Calculated properties

With r2SCAN, we obtain for GdLaO₄Rb₂ (P-3m1, #164) an electron density-of-states effective mass of 1.1 m₀, an effective density of states for electrons at T = 300 K of 2.7e+19 per cm³, a CB1–CB2 separation within the CBM spin channel of 0.06 eV, an effective hole mass of 7.2 m₀, a density of states effective mass of holes of 8.4 m₀ and a VB effective density of states at 300 K of 6.1e+20 per cm³.